Computed values

[Boltzmann equation in r²SCAN, with Na's mass set to 39.1] tetragonal NaMgAs [P4/nmm], temperature: 300, mass of: Na, mass: 39.1: mean lattice thermal conductivity at 300 K by the Boltzmann equation in r2SCAN, with one element's mass changed = 1.94 W/(m K), lattice thermal conductivity in its best direction at 300 K by the Boltzmann equation in r2SCAN, with one element's mass changed = 2.34 W/(m K), lattice thermal conductivity in its worst direction at 300 K by the Boltzmann equation in r2SCAN, with one element's mass changed = 1.14 W/(m K), ratio of the best direction's lattice thermal conductivity to the worst's at 300 K by the Boltzmann equation in r2SCAN, with one element's mass changed = 2.05, mean lattice thermal conductivity with one isotope of each element at 300 K by the Boltzmann equation in r2SCAN, with one element's mass changed = 2.00 W/(m K), mean width of the phonons, as a share of their frequency, at 300 K by the Boltzmann equation in r2SCAN, with one element's mass changed = 5.4 %